First-principles data

We ran r2SCAN0 on K2NiF4-type Rb2MgF4 in No. 139 and found that its average volume per atom is 15.9 A^3/atom.

We ran rev-vdW-DF2 on tetragonal AcOCl (actinium oxychloride) in No. 129 and found that its crystallographic density D_x is 7.25 g/cm3 and its energy above the convex hull of competing phases is -227 meV per atom. When it is measured, the density is 7.23 g/cm³ (298 K).

We ran DFT-HSE06 on SnSiP2 in R3m and found that its theoretical band gap E_g is 0.60 eV.

We ran DFT-r2SCAN on orthorhombic TiVO4 in No. 65 and found that its formation energy is -2.94 eV atom⁻¹.